r²SCAN predicts that Al1 Ca3 Ni3 (#63) (remark: metallic, and in good metals electrons carry most of the heat) has a B/G ratio of 2.07, a longitudinal wave velocity of 5.09 km s⁻¹, a shear sound velocity of 2.76 km s⁻¹, an average speed of sound of 3.08 km s⁻¹, a Debye temperature of 337 K and a κ_ph,min of 0.80 W/(m K).
r²SCAN predicts that Ga3 Mg4 Pd1 (#123) has a reflection dip wavelength λ_dip of 460 nm and a dip reflectance of 66 %.
r2SCAN+rVV10 predicts that Ba6PSe2Cl3 (C2/m) has a formation enthalpy of -2.23 eV per atom.
r²SCAN predicts that Al1 Ga2 Pt5 (#55) has an Al 3p orbital occupancy per atom of 2.2 and a normalized first moment of the occupied Al 3p projected density of states about E_F of -5.08 eV.